DFT results

Within r2SCAN and r2SCAN+rVV10, tetragonal silver tungsten sulfide (P-42m) (remark: signs depend on the cell's orientation) is found to have an electrons' part of the Pockels coefficient (r41) of -0.82 pm/V and an electrons' part of the Pockels coefficient (r63) of -0.66 pm/V. Within r2SCAN, monoclinic thallium zinc phosphate (P21) (remark: signs depend on the cell's orientation) is found to have an electrons' part of the Pockels coefficient (r22) of -0.98 pm/V, an electrons' part of the Pockels coefficient (r43) of 0.46 pm/V, an electrons' part of the Pockels coefficient (r32) of 0.46 pm/V, an electrons' part of the Pockels coefficient (r41) of -0.10 pm/V, an electrons' part of the Pockels coefficient (r12) of 0.27 pm/V and an electrons' part of the Pockels coefficient (r52) of -0.10 pm/V. Within r2SCAN, tetragonal Cu2La2O2TeS (P4mm) (remark: signs depend on the cell's orientation) is found to have an electrons' part of the Pockels coefficient (r51) of -0.17 pm/V, an electrons' part of the Pockels coefficient (r33) of 0.39 pm/V and an electrons' part of the Pockels coefficient (r13) of -0.14 pm/V. Within r2SCAN and r2SCAN+rVV10, triclinic BGGSe (P1) (remark: signs depend on the cell's orientation) is found to have an electrons' part of the Pockels coefficient (r11) of -3.32 pm/V, an electrons' part of the Pockels coefficient (r22) of -2.24 pm/V, an electrons' part of the Pockels coefficient (r12) of -2.02 pm/V, an electrons' part of the Pockels coefficient (r61) of -1.98 pm/V, an electrons' part of the Pockels coefficient (r43) of 2.14 pm/V and an electrons' part of the Pockels coefficient (r33) of -0.96 pm/V. Ag2CdSiSe2S2 (Fmm2) was studied in r2SCAN (remark: signs depend on the cell's orientation), where its electrons' part of the Pockels coefficient (r51) equals 0.77 pm/V, its electrons' part of the Pockels coefficient (r23) equals -1.51 pm/V, its electrons' part of the Pockels coefficient (r42) equals -1.54 pm/V, its electrons' part of the Pockels coefficient (r13) equals 0.81 pm/V and its electrons' part of the Pockels coefficient (r33) equals -0.22 pm/V. Na2BaSi2O6 (P21) was studied in r2SCAN (remark: signs depend on the cell's orientation), where its electrons' part of the Pockels coefficient (r32) equals 0.00 pm/V, its electrons' part of the Pockels coefficient (r12) equals -0.13 pm/V, its electrons' part of the Pockels coefficient (r52) equals -0.01 pm/V, its electrons' part of the Pockels coefficient (r61) equals -0.13 pm/V, its electrons' part of the Pockels coefficient (r43) equals 0.00 pm/V and its electrons' part of the Pockels coefficient (r22) equals 0.20 pm/V. Within r2SCAN, orthorhombic calcium gallate (Pna21) (remark: signs depend on the cell's orientation) is found to have an electrons' part of the Pockels coefficient (r13) of -0.04 pm/V, an electrons' part of the Pockels coefficient (r23) of 0.08 pm/V, an electrons' part of the Pockels coefficient (r42) of 0.07 pm/V, an electrons' part of the Pockels coefficient (r33) of -0.16 pm/V and an electrons' part of the Pockels coefficient (r51) of -0.04 pm/V. Within r2SCAN, tetragonal B2SeS2 (I41md) (remark: signs depend on the cell's orientation) is found to have an electrons' part of the Pockels coefficient (r13) of -0.24 pm/V, an electrons' part of the Pockels coefficient (r51) of -0.26 pm/V and an electrons' part of the Pockels coefficient (r33) of -0.44 pm/V. orthorhombic Ga5As3S3 (Pmm2) was studied in r2SCAN (remark: signs depend on the cell's orientation), where its electrons' part of the Pockels coefficient (r51) equals -2.44 pm/V, its electrons' part of the Pockels coefficient (r23) equals 2.61 pm/V, its electrons' part of the Pockels coefficient (r42) equals 2.51 pm/V, its electrons' part of the Pockels coefficient (r13) equals -2.34 pm/V and its electrons' part of the Pockels coefficient (r33) equals -0.11 pm/V. Within r2SCAN, triclinic VLaN3 (P1) (remark: signs depend on the cell's orientation) is found to have an electrons' part of the Pockels coefficient (r33) of -2.67 pm/V, an electrons' part of the Pockels coefficient (r51) of -2.31 pm/V, an electrons' part of the Pockels coefficient (r11) of -0.45 pm/V, an electrons' part of the Pockels coefficient (r13) of -2.02 pm/V, an electrons' part of the Pockels coefficient (r22) of 0.04 pm/V and an electrons' part of the Pockels coefficient (r32) of -0.62 pm/V. monoclinic TbKGeS4 (P21) was studied in r2SCAN and r2SCAN+rVV10 (remark: signs depend on the cell's orientation), where its electrons' part of the Pockels coefficient (r22) equals -1.71 pm/V, its electrons' part of the Pockels coefficient (r32) equals 0.68 pm/V, its electrons' part of the Pockels coefficient (r52) equals -0.08 pm/V, its electrons' part of the Pockels coefficient (r43) equals 0.54 pm/V, its electrons' part of the Pockels coefficient (r12) equals 0.31 pm/V and its electrons' part of the Pockels coefficient (r61) equals 0.33 pm/V. InAl2N3 (Cc) was studied in r2SCAN (remark: signs depend on the cell's orientation), where its electrons' part of the Pockels coefficient (r33) equals -0.24 pm/V, its electrons' part of the Pockels coefficient (r11) equals -0.16 pm/V, its electrons' part of the Pockels coefficient (r62) equals 0.20 pm/V, its electrons' part of the Pockels coefficient (r21) equals 0.19 pm/V, its electrons' part of the Pockels coefficient (r23) equals -0.21 pm/V and its electrons' part of the Pockels coefficient (r13) equals -0.22 pm/V. Within r2SCAN, 4H-silicon carbide (remark: signs depend on the cell's orientation) is found to have an electrons' part of the Pockels coefficient (r51) of 0.52 pm/V, an electrons' part of the Pockels coefficient (r13) of 0.54 pm/V and an electrons' part of the Pockels coefficient (r33) of -0.77 pm/V. CaAlSiH (P3m1) was studied in r2SCAN (remark: signs depend on the cell's orientation), where its electrons' part of the Pockels coefficient (r33) equals -9.60 pm/V, its electrons' part of the Pockels coefficient (r51) equals -1.41 pm/V, its electrons' part of the Pockels coefficient (r22) equals -0.40 pm/V and its electrons' part of the Pockels coefficient (r13) equals -1.19 pm/V. Ba3MgTaNbO9 (P3m1) was studied in r2SCAN (remark: signs depend on the cell's orientation), where its electrons' part of the Pockels coefficient (r51) equals 0.22 pm/V, its electrons' part of the Pockels coefficient (r22) equals 0.17 pm/V, its electrons' part of the Pockels coefficient (r13) equals 0.21 pm/V and its electrons' part of the Pockels coefficient (r33) equals 0.04 pm/V. cubic Ag3SO4F (P-43m) was studied in r2SCAN (remark: signs depend on the cell's orientation), where its electrons' part of the Pockels coefficient (r41) equals -0.16 pm/V. cubic ordered Mg0.75Zn0.25Se (P-43m) was studied in r2SCAN and r2SCAN+rVV10 (remark: signs depend on the cell's orientation), where its electrons' part of the Pockels coefficient (r41) equals -1.00 pm/V. YBiMg2O6 (R3) was studied in r2SCAN (remark: signs depend on the cell's orientation), where its electrons' part of the Pockels coefficient (r13) equals -0.77 pm/V, its electrons' part of the Pockels coefficient (r22) equals -1.74 pm/V, its electrons' part of the Pockels coefficient (r33) equals 2.17 pm/V, its electrons' part of the Pockels coefficient (r51) equals -0.81 pm/V, its electrons' part of the Pockels coefficient (r11) equals -0.82 pm/V and its electrons' part of the Pockels coefficient (r41) equals 0.00 pm/V. Within r2SCAN, half-Heusler HfCoBi (F-43m) (remark: signs depend on the cell's orientation) is found to have an electrons' part of the Pockels coefficient (r41) of 1.64 pm/V. rhombohedral GaScZnO4 (R3m) was studied in r2SCAN (remark: signs depend on the cell's orientation), where its electrons' part of the Pockels coefficient (r33) equals 0.27 pm/V, its electrons' part of the Pockels coefficient (r22) equals 0.26 pm/V, its electrons' part of the Pockels coefficient (r51) equals 0.04 pm/V and its electrons' part of the Pockels coefficient (r13) equals 0.03 pm/V. Within r2SCAN, tetragonal SnCd2GeP4 (I-4) (remark: signs depend on the cell's orientation) is found to have an electrons' part of the Pockels coefficient (r63) of -4.51 pm/V, an electrons' part of the Pockels coefficient (r41) of -4.41 pm/V, an electrons' part of the Pockels coefficient (r51) of 0.56 pm/V and an electrons' part of the Pockels coefficient (r13) of 0.57 pm/V. Within r2SCAN, rhombohedral NbSb3P6O24 (R3) (remark: signs depend on the cell's orientation) is found to have an electrons' part of the Pockels coefficient (r11) of 0.04 pm/V, an electrons' part of the Pockels coefficient (r41) of 0.00 pm/V, an electrons' part of the Pockels coefficient (r51) of -0.28 pm/V, an electrons' part of the Pockels coefficient (r33) of 0.66 pm/V, an electrons' part of the Pockels coefficient (r13) of -0.27 pm/V and an electrons' part of the Pockels coefficient (r22) of -0.22 pm/V. Within r2SCAN, NbO(PO4) (Pna21) (remark: signs depend on the cell's orientation) is found to have an electrons' part of the Pockels coefficient (r23) of 0.16 pm/V, an electrons' part of the Pockels coefficient (r33) of 0.00 pm/V, an electrons' part of the Pockels coefficient (r42) of 0.15 pm/V, an electrons' part of the Pockels coefficient (r51) of 0.11 pm/V and an electrons' part of the Pockels coefficient (r13) of 0.12 pm/V. Within r2SCAN, monoclinic CdCu2SiSe2S2 (C2) (remark: signs depend on the cell's orientation) is found to have an electrons' part of the Pockels coefficient (r32) of 0.99 pm/V, an electrons' part of the Pockels coefficient (r43) of 1.01 pm/V, an electrons' part of the Pockels coefficient (r12) of -0.59 pm/V, an electrons' part of the Pockels coefficient (r63) of 0.62 pm/V, an electrons' part of the Pockels coefficient (r52) of 0.61 pm/V and an electrons' part of the Pockels coefficient (r61) of -0.58 pm/V. Within r2SCAN, stannite Cu2ZnSiS4 (I-42m) (remark: signs depend on the cell's orientation) is found to have an electrons' part of the Pockels coefficient (r41) of 0.13 pm/V and an electrons' part of the Pockels coefficient (r63) of 0.13 pm/V. Within r2SCAN and r2SCAN+rVV10, orthorhombic BeZnTe2 (Pmn21) (remark: signs depend on the cell's orientation) is found to have an electrons' part of the Pockels coefficient (r23) of -1.86 pm/V, an electrons' part of the Pockels coefficient (r42) of -1.90 pm/V, an electrons' part of the Pockels coefficient (r51) of 1.79 pm/V, an electrons' part of the Pockels coefficient (r13) of 1.80 pm/V and an electrons' part of the Pockels coefficient (r33) of 0.04 pm/V. tetragonal Ca2GeSiN4 (I-4) was studied in r2SCAN (remark: signs depend on the cell's orientation), where its electrons' part of the Pockels coefficient (r63) equals -1.16 pm/V, its electrons' part of the Pockels coefficient (r41) equals -1.21 pm/V, its electrons' part of the Pockels coefficient (r51) equals 0.36 pm/V and its electrons' part of the Pockels coefficient (r13) equals 0.34 pm/V. Ba2YInS5 (Cmc21) was studied in r2SCAN and r2SCAN+rVV10 (remark: signs depend on the cell's orientation), where its electrons' part of the Pockels coefficient (r13) equals 1.23 pm/V, its electrons' part of the Pockels coefficient (r51) equals 1.29 pm/V, its electrons' part of the Pockels coefficient (r23) equals -0.18 pm/V, its electrons' part of the Pockels coefficient (r42) equals -0.18 pm/V and its electrons' part of the Pockels coefficient (r33) equals -0.33 pm/V. Nb2MoO8 (P1) was studied in r2SCAN (remark: signs depend on the cell's orientation), where its electrons' part of the Pockels coefficient (r11) equals 1.74 pm/V, its electrons' part of the Pockels coefficient (r53) equals 0.57 pm/V, its electrons' part of the Pockels coefficient (r43) equals 0.66 pm/V, its electrons' part of the Pockels coefficient (r22) equals 1.18 pm/V, its electrons' part of the Pockels coefficient (r32) equals 0.55 pm/V and its electrons' part of the Pockels coefficient (r31) equals 0.49 pm/V. Within r2SCAN, K2NdP5O15 (Cc) (remark: signs depend on the cell's orientation) is found to have an electrons' part of the Pockels coefficient (r33) of 0.01 pm/V, an electrons' part of the Pockels coefficient (r13) of -0.10 pm/V, an electrons' part of the Pockels coefficient (r62) of -0.05 pm/V, an electrons' part of the Pockels coefficient (r23) of 0.01 pm/V, an electrons' part of the Pockels coefficient (r11) of -0.04 pm/V and an electrons' part of the Pockels coefficient (r51) of -0.10 pm/V. WMoSe4 (Cmm2) was studied in r2SCAN and r2SCAN+rVV10 (remark: signs depend on the cell's orientation), where its electrons' part of the Pockels coefficient (r23) equals 0.26 pm/V, its electrons' part of the Pockels coefficient (r13) equals -0.18 pm/V, its electrons' part of the Pockels coefficient (r51) equals -0.19 pm/V, its electrons' part of the Pockels coefficient (r33) equals 0.12 pm/V and its electrons' part of the Pockels coefficient (r42) equals 0.11 pm/V. CdIn4P4Se (R3m) was studied in r2SCAN and r2SCAN+rVV10 (remark: signs depend on the cell's orientation), where its electrons' part of the Pockels coefficient (r33) equals -4.29 pm/V, its electrons' part of the Pockels coefficient (r22) equals 3.04 pm/V, its electrons' part of the Pockels coefficient (r51) equals 2.24 pm/V and its electrons' part of the Pockels coefficient (r13) equals 2.24 pm/V.